Within r2SCAN+rVV10, the etch step (*Si)GeH3 + HF(g) + H2O(g) → *SiH + GeH3F(g) + H2O(g) (HF breaking the last Ge-Si back bond, with H2O as the proton's relay) on (111) surface of silicon with every outermost atom terminated by a single hydrogen atom (cell area 1.15 nm²) is found to have an outward dipole difference per cell, μ_final − μ_initial, between the surfaces after and before the step, with any gaseous product desorbed of 0.00 e Å.